Simulation summary

formula & method & distance between the newly bonded Ti and S atoms in the first product [Å] & Mayer bond index for the Ti-S bond formed in the first product & Hirshfeld partial charge on the Ti atom of the first product [e] & distance between the newly bonded H and I atoms in the second product [Å] & H–I Mayer bond order in the second product (new bond) \\
\hline
homogeneous gas-phase protolytic reaction between TiI4 and CH3SH producing Ti(CH3S)I3 and HI & ωB97X-D3(BJ) & 2.20 & 1.35 & 0.20 & 1.61 & 0.99 \\